- amorphous InGaZnO4 of low density (5.53 g/cm³), Ga atom (bonded to 4 O; 3.95 Å from the defect) at an O vacancy holding one H (charge +1; as H on metal; the missing O was bonded to 1 Ga and 3 Zn; nearest metals Ga at 1.9 Å, Zn at 2.1 Å, Zn at 2.7 Å, Zn at 3.3 Å and Zn at 3.4 Å): DFT (r2SCAN) (remark: such values missed their lab check; a learned potential made the glass) nuclear quadrupole coupling constant C_Q of ⁷¹Ga 23.7 MHz, EFG tensor asymmetry 0.15
- alpha-quartz SiO2 in P3221, Hf on Si's site next to interstitial O, charge -2, C1 symmetry: PBEsol at r2SCAN's lattice oxygen–silicon bond distance in the defect center 1.697 Å
- bare amorphous HfO2, reaction Hf(HCOO)* + HCOOH(g) → Hf(HCOO)2* + H* (on O) at a top Hf atom (originally bonded to 5 O), 1.19 nm² cell: HSE06-D3(BJ)//r2SCAN+rVV10 (remark: not checked against measurements; a state may be metastable; one patch of a glass that a learned potential made) reaction energy for uptake of the ligand -1.77 eV
- clean Ru(0001) surface, reaction Ru(EtCp)(dmpd) → C14H19Ru* + H* (by C-H scission; Ru(EtCp)(dmpd) = (2,4-dimethylpentadienyl)(ethylcyclopentadienyl)ruthenium) at a full inhibitor layer of butanethiol (bound by BuSH → C4H9S* + ½ H2; 5.7 per nm²), less one molecule per cell,, 1.57 nm² cell, gas at 10 Pa: transition-state theory on optB88-vdW//r2SCAN+rVV10 (remark: not checked against measurements; a higher saddle may lie on the way; with estimated vibrations) Arrhenius activation energy referenced to the adsorbed state at 250 °C 2.50 eV, log10(k/s⁻¹) from the adsorbed state at 250 °C -10.1, base-10 logarithm of the reverse rate coefficient in s⁻¹ at 250 °C 10.0, log10 of the reactive uptake coefficient at 250 °C -22.2
- Si self-diffusion along the Σ9 (221)[1-10] symmetric tilt grain boundary in diamond-cubic Si, charge 0: DFT (r2SCAN) (remark: not checked against measurements; not relaxed in its magnetic state) Si vacancy formation energy 3.45 eV